First-principles data

Compound  Symmetry  Case  Theory  d(B–As) of the most stretched bond at compressive strain ε_c = 10% [Å]  d(B–As) of the most stretched bond at compressive strain ε_c = 12% [Å]  d(B–As) of the most stretched bond at compressive strain ε_c = 14% [Å]  d(B–As) of the most stretched bond at compressive strain ε_c = 16% [Å]  d(B–As) of the most stretched bond at compressive strain ε_c = 18% [Å]  d(B–As) of the most stretched bond at compressive strain ε_c = 18.5% [Å]
BAs  F-43m  in compression along [110], other stresses relaxed  DFT (r2SCAN)  2.060  2.056  2.049  2.044  2.039  2.039